rev-vdW-DF2 predicts that the band of the bend of OH bonded to In and Zn (the higher in wavenumber of 2 such; one mode per cell) on amorphous InGaZnO4 surface carrying 6.9 × 10¹⁴ OH/cm² (1.2 nm² cell) (remark: not checked against measurements; one small patch, and a learned potential made the glass) has an absolute IR intensity A per cell (E-field perpendicular to the surface) of 2.1 km/mol.